{"formula": "gaseous SnClBr2", "case": "name: dibromochlorotin", "xc": "PBE0-D3(BJ)//ωB97X-D3(BJ)", "remark": "not checked against measurements", "vertical ionization energy [eV]": 9.19, "adiabatic ionization energy [eV]": 8.39, "vertical electron affinity [eV]": 3.22, "adiabatic electron affinity [eV]": 3.94, "anion vertical detachment energy [eV]": 4.31}
{"formula": "an N dangling bond (backed by three Ga) with added H near the interface of SiO2 on the polar faces of Al0.25Ga0.75N", "case": "1.1 Å into the Al0.25Ga0.75N from interface 2, the N face, (000-1), of Al0.25Ga0.75N against SiO2", "xc": "r²SCAN", "remark": "one site in one model; a lower structure may be missing; not checked against measurements", "binding energy (positive if bound) relative to interstitial H 4.8 Å into the Al0.25Ga0.75N (Fermi level at the VBM of Al0.25Ga0.75N) [eV]": 1.76, "binding energy (positive if bound) relative to interstitial H 4.8 Å into the Al0.25Ga0.75N (Fermi level at mid-gap of Al0.25Ga0.75N) [eV]": 3.21, "binding energy (positive if bound) relative to interstitial H 4.8 Å into the Al0.25Ga0.75N (Fermi level at the CBM of Al0.25Ga0.75N) [eV]": 2.15}
{"formula": "O-site Cl dopant in a-InGaZnO₄", "case": "oxygen position formerly bound to one zinc (1.96 Å) and two indium atoms (2.03, 2.08 Å)", "xc": "HSE06 (relaxed in HSE06)", "remark": "a learned potential made the glass; not checked against measurements; one site in one model", "reaction energy of filling the O vacancy (negative if favourable) (from ½Cl2, charge 0 when empty and +1 when filled, Fermi level at the conduction band minimum) [eV]": -1.59, "reaction energy of filling the O vacancy (negative if favourable) (from ½Cl2, charge +2 when empty and +1 when filled, Fermi level at the conduction band minimum) [eV]": -1.78}
{"formula": "(010) 180° DW in polar Pca21-phase ZrO₂", "case": "Pbca-type wall configuration (polar layers in register, tetragonal pattern reversed) at a biaxial strain of +2% across the polar axis", "xc": "r2SCAN+rVV10", "remark": "not checked against measurements", "wall energy [mJ/m²]": 25.7, "barrier for the whole wall to move one step (with oxygen staying in its cation tetrahedron) [mJ/m²]": 566.0, "field that removes the barrier for the whole wall to move at 0 K (with oxygen staying in its cation tetrahedron) [MV/cm]": 37, "change in polarization across the wall (with oxygen staying in its cation tetrahedron) [μC/cm²]": 91.0, "expansion across the wall [pm]": -4}
{"formula": "YPt₂B", "sg": "P6₂22, #180", "case": "relaxed using the r2SCAN functional", "xc": "r2SCAN + Boltzmann transport with a constant mean free path", "remark": "not checked against measurements", "transverse orbital magnetoresistance Δρ/ρ (averaged over three axes, with field times mean free path at 100 T nm) [%]": 2.4, "transverse orbital magnetoresistance Δρ/ρ (averaged over three axes, with field times mean free path at 1000 T nm) [%]": 87, "longitudinal orbital magnetoresistance Δρ/ρ (averaged over three axes, with field times mean free path at 100 T nm) [%]": 0.68, "longitudinal orbital magnetoresistance Δρ/ρ (averaged over three axes, with field times mean free path at 1000 T nm) [%]": 13}
{"formula": "hydroxylated (-111) surface of monoclinic HfO₂ with terminal and bridging OH coverages of 2.3 and 2.3 nm⁻², respectively", "case": "reaction O-H* + SiMe3(NMe2) → O-SiMe3* + HNMe2 (SiMe3(NMe2) = (dimethylamino)trimethylsilane), supercell area 1.31 nm², p_gas = 10 Pa", "xc": "transition-state theory on ωB97M-V//r2SCAN+rVV10", "remark": "r2SCAN+rVV10 missed its lab check on sticking probabilities; the reference surface relaxed to a lower form", "log10 of the reverse rate constant in s⁻¹ (250 °C)": -0.6, "log10 of the reaction probability per collision (250 °C)": -4.1}
{"formula": "Au single atom on freestanding 1H-MoS₂ (monolayer) with a 21.8° tilt grain boundary of 5-7 dislocation cores and Mo-Mo bonds", "xc": "RPBE on r2SCAN+rVV10 geometries", "remark": "the same calculation in r2SCAN+rVV10 missed its lab check", "binding energy (at its deepest site, against the free atom, positive if bound) [eV]": 1.34, "energy relative to the free atom (at the transition state for passing through) [eV]": 1.15, "energy relative to an adatom on the pristine sheet (at its deepest site) [eV]": -1.01, "energy relative to an adatom on the pristine sheet (at the transition state for passing through) [eV]": 1.48}
{"formula": "Ca-doped m-HfO₂ (P21/c), 3.12 cat% Ca, with 1.56% compensating O vacancies", "case": "coherent with the (001) plane of the polar phase at +2% biaxial strain, in its own most stable orientation, one SQS supercell (Hf₃₁CaO₆₃)", "xc": "LDA", "remark": "not checked against measurements", "energy relative to the polar Pca21 film [meV per formula unit]": -75.5}
{"formula": "β-Si₃N₄", "case": "point defect Bᵢ, direction-averaged, q = +1, n_def = 1e20 cm⁻³, carrier-phonon scattering not included", "xc": "HSE06 (partly with r2SCAN force constants) + T-matrix and Boltzmann transport", "remark": "the same calculation in r2SCAN missed its lab check on dopants that give free carriers; the defect's scattering is probably a little low; this method makes the pure crystal's conductivity far too high", "lattice thermal conductivity at 300 K (with only the defect's force-constant change, as if it had no mass) [W/(m K)]": 108}
{"formula": "CH₃CHO(ads) on RuAl(100) with Al termination", "xc": "rev-vdW-DF2", "zero-point energy change on adsorption [eV]": 0.03, "net Bader charge on the adsorbate [e]": -1.55, "work function change on adsorption (one adsorbate per 1.07 nm²) [eV]": 0.65, "highest harmonic wavenumber of the adsorbate [cm-1]": 2976}
{"formula": "HfCd", "sg": "P4/nmm", "case": "r2SCAN structure", "xc": "r²SCAN", "ballistic conductance per area (across the (001) plane) [×10¹⁵ S/m²]": 0.392, "ballistic conductance per area (across the (100) plane) [×10¹⁵ S/m²]": 0.472, "ballistic conductance per area (across the (110) plane) [×10¹⁵ S/m²]": 0.517, "ballistic conductance per area (across the (101) plane) [×10¹⁵ S/m²]": 0.476, "ballistic conductance per area (across the (111) plane) [×10¹⁵ S/m²]": 0.523}
{"formula": "amorphous In-Ga-Zn-O (In:Ga:Zn = 3:1:1)", "case": "O atom (bonded to 3 In and 1 Zn; 3.17 Å from the defect) at an O vacancy holding one H (charge -1; as H on metal; the missing O was bonded to 3 In and 1 Ga; nearest metals Ga at 1.7 Å, In at 2.4 Å, In at 2.6 Å, In at 2.9 Å and In at 3.4 Å)", "xc": "LAK on r2SCAN geometries", "remark": "such values missed their lab check; a learned potential made the glass; it may ionize in a larger cell; metals trap two of the electrons, and in HSE06 such forms are almost never as stable as charge +1; includes a lasting rearrangement of the glass", "quadrupole coupling C_Q of ¹⁷O [MHz]": 1.35}
{"formula": "AuAl₂", "sg": "Fm-3m, #225", "case": "glide on (110) with slip vector 1/2[1-10], d = 2.13 Å between the atomic planes on either side of the cut", "xc": "LDA on r2SCAN geometries", "remark": "not checked against measurements", "unstable stacking fault energy (relaxed only along the normal) [mJ/m²]": 1441}
{"formula": "SiH2Cl2 adsorbed on Si-terminated C54-TiSi2(111) precovered with 3.7 N(CH3)2 per nm²", "case": "1.36 nm² cell", "xc": "RPBE//rev-vdW-DF2", "remark": "the same calculation in rev-vdW-DF2 missed its lab check on clean surfaces; an adsorbed state may be short-lived; it may split as it lands; it binds differently on the clean surface", "change in adsorption energy from the clean surface (positive if weaker) [eV]": -0.18}
{"formula": "α-cristobalite SiO₂ (101) with silanol number α_OH = 4.9 nm⁻² (single silanols)", "case": "Cl atom (bonded to Mo; one of 4 alike) of intact adsorbed MoOCl4, adsorbate coverage of 0.61 per nm²", "xc": "r2SCAN on r2SCAN+rVV10 geometries", "Bader charge of Cl (ground state) [e]": -0.44, "Bader charge of Cl (with the core hole, counting its charge) [e]": 0.10, "adsorbate's gain of Bader electrons with the core hole (which overstates the charge transfer)": 0.08, "range of the initial-state Cl 2p3/2 shifts over the like atoms (highest less lowest) [eV]": 0.15}
{"formula": "gas-phase dissociative ionization e⁻ + WO2H(OiPr) → WO2H⁺ + OiPr + 2 e⁻", "xc": "PBE0-D3(BJ)//ωB97X-D3(BJ)", "remark": "not checked against measurements", "thermochemical threshold energy at 0 K [eV]": 14.04}
{"formula": "an intermediate of the gas-phase ligand exchange TaBr5 + BH3 → TaHBr4 + BH2Br", "case": "singlet, with both the old and the new bonds", "xc": "PBE0-D3(BJ)//ωB97X-D3(BJ)", "remark": "not checked against measurements", "enthalpy at 298 K relative to the separated reactants [kJ/mol]": -88.4}
{"formula": "gas-phase decomposition of the Zr(SH)₂⁻ anion to SH⁻ and neutral Zr(SH)", "xc": "ωB97M-V//ωB97X-D3(BJ)", "remark": "not checked against measurements; a ground state's spin is unsure", "dissociation energy at 0 K [eV]": 3.34}
{"formula": "the reaction CCHCHC* → CHCHC* + C* on Mo(321)", "xc": "optB88-vdW//rev-vdW-DF2", "remark": "not checked against measurements", "reaction energy (each species adsorbed separately) [eV]": -0.07}
{"formula": "bare Cu(100)", "case": "ordered monolayer of the phosphonic acid C6H7O3P (R-PO(OH)2 → RPO3* + H2, R = phenyl), 5.26 molecules per nm², 2 per cell", "xc": "rev-vdW-DF2", "remark": "this kind of calculation missed its lab check; such tilts were far too large", "mean tilt of the tails from the surface normal [degrees]": 8.5}
{"formula": "gas-phase reaction Ti(C5Me5)(OMe)3 + H2 → Ti(C5Me5)H(OMe)2 + MeOH", "xc": "ωB97M(2)//PBE0-D3(BJ)", "remark": "not checked against measurements", "activation enthalpy at 298 K (one step, from separated reactants) [kJ/mol]": 128.9}
{"formula": "amorphous In-Ga-Zn-O (In:Ga:Zn = 2:3:1)", "case": "O atom (bonded to 3 Ga at 1.86 to 1.92 Å), defect-free, melt-quenched sample 1", "xc": "HSE06 on r2SCAN geometries", "remark": "such values missed their lab check; a learned potential made the glass", "quadrupole coupling C_Q of ¹⁷O [MHz]": 6.78}
{"formula": "amorphous Ga-Zn-O with Ga:Zn = 1:1", "case": "O atom (bonded to 1 Ga and 2 Zn; 3.65 Å from the defect) at interstitial H (charge -1; as H on metal; nearest metals Ga at 1.6 Å, Zn at 2.4 Å, Ga at 3.0 Å, Ga at 3.2 Å and Zn at 3.3 Å)", "xc": "LAK on r2SCAN geometries", "remark": "such values missed their lab check; a learned potential made the glass; usually not the lowest form at this charge", "quadrupole coupling C_Q of ¹⁷O [MHz]": 4.83}
{"formula": "one additional F atom incorporated in an amorphous Ti₄₂Si₈N₅₀ matrix", "case": "in one cell, at the highest saddle of the easiest endless path, with nearby atoms Si 1.71, Ti 2.23, Ti 2.40, Ti 2.42 Å away, without zero-point energy", "xc": "RPBE on rescaled r2SCAN geometries", "remark": "not checked against measurements; for H in metallic glasses such barriers are mostly above the measured ones; a learned potential made the glass", "activation energy of permeation (per atom, from F2 gas) [eV]": -1.76}
{"formula": "Mo₅Si₃", "sg": "I4/mcm, #140", "case": "nitrogen displaced off-center from the silicon lattice site, 4a sublattice of Si", "xc": "RPBE + defect scattering theory", "remark": "not checked against measurements; another form has nearly the same energy", "residual resistivity in the dilute limit (averaged over directions) [μΩ cm per at.%]": 39.6}
{"formula": "Ru(0001) slab with H adatoms in threefold fcc sites at full monolayer coverage", "case": "C atom (bonded to 3 H and N; one of 8 alike) of intact adsorbed Hf(NMe2)4, adsorbate coverage of 0.99 per nm²", "xc": "r2SCAN ΔSCF on r2SCAN+rVV10 geometries", "remark": "not checked against measurements; partly dissociated, with a bond stretched by over 18%; a bond of the surface opens", "core-level C 1s binding-energy shift (relative to C bonded to 3 H and N in gaseous Hf(NMe2)4, after adding the adsorbate-free surface's work function) [eV]": -0.56, "initial-state part of the C 1s shift (relative to C bonded to 3 H and N in gaseous Hf(NMe2)4, after adding the adsorbate-free surface's work function) [eV]": 1.09, "final-state (screening) part of the C 1s shift (relative to C bonded to 3 H and N in gaseous Hf(NMe2)4, after adding the adsorbate-free surface's work function) [eV]": -1.65}
{"formula": "c-BN", "case": "point defect Bᵢ, lowest-energy configuration for each charge state", "xc": "HSE", "remark": "not checked against measurements", "transition level above valence band (+1/0) [eV]": 3.79, "pressure coefficient of the transition level's height above the valence band (+1/0) [meV/GPa]": 8, "pressure coefficient of the transition level's depth below the conduction band (+1/0) [meV/GPa]": -5}
{"formula": "the gas-phase oxidative addition MoCp2 + H2O → MoHCp2(OH)", "xc": "transition-state theory with Eckart tunneling on PBE0-D3(BJ)//ωB97X-D3(BJ)", "remark": "the same calculation in ωB97M-V missed its lab check on rates; needs a change of spin, so may be far slower; may be far slower at low pressure", "log10 of the rate constant in cm³ molecule⁻¹ s⁻¹ (100 °C, singlet path, high-pressure limit)": -21.6, "log10 of the rate constant in cm³ molecule⁻¹ s⁻¹ (200 °C, singlet path, high-pressure limit)": -20.1, "log10 of the rate constant in cm³ molecule⁻¹ s⁻¹ (300 °C, singlet path, high-pressure limit)": -19.0, "log10 of the rate constant in cm³ molecule⁻¹ s⁻¹ (400 °C, singlet path, high-pressure limit)": -18.2}
{"formula": "amorphous In2O3", "case": "In atom (bonded to 5 O; 3.37 Å from the defect) at an O vacancy (charge +2; the missing O was bonded to 3 In; nearest metals In at 2.1 Å, In at 2.5 Å, In at 3.3 Å, In at 3.4 Å and In at 3.5 Å)", "xc": "HSE06 on r2SCAN geometries", "remark": "such values missed their lab check, which had only other elements; a learned potential made the glass; includes a lasting rearrangement of the glass", "quadrupole coupling C_Q of ¹¹⁵In [MHz]": 308}
{"formula": "Sb", "sg": "Pm-3m", "case": "r2SCAN structure", "xc": "LAK", "remark": "without dispersion, so weakly bound layers or chains may lie too far apart; the lattice has imaginary phonons at 295 K in one or more functionals", "ballistic conductance per area (across the (001) plane) [×10¹⁵ S/m²]": 0.849, "ballistic conductance per area (across the (110) plane) [×10¹⁵ S/m²]": 1.02, "ballistic conductance per area (across the (111) plane) [×10¹⁵ S/m²]": 1.13}
{"formula": "alpha-LiBi", "case": "(110)-oriented single crystal, current in the (110) plane at 90° to [001], completely diffuse boundary scattering at the surfaces", "xc": "r2SCAN + a Boltzmann size-effect model", "remark": "not checked against measurements; its bulk resistivity comes from a calculation that missed its lab check", "square-wire resistivity at 295 K (5 nm wide) [μΩ cm]": 29.2, "square-wire resistivity at 295 K (10 nm wide) [μΩ cm]": 18.8, "square-wire resistivity at 295 K (20 nm wide) [μΩ cm]": 13.8}
{"formula": "otherwise H-passivated Si(110) surface", "case": "reaction PH3(g) → PH2* + H* (dissociative adsorption; PH2 goes to the Si atom and H to the Ge atom) at two bonded surface atoms (bare Si and bare Ge), 1.25 nm² supercell", "xc": "transition-state theory on HSE06-D3(BJ)//r2SCAN+rVV10", "remark": "r2SCAN+rVV10 missed its lab check on barriers", "log10 of the rate constant of crossing the barrier in s⁻¹ (from the adsorbed state, 1000 °C)": 9.8}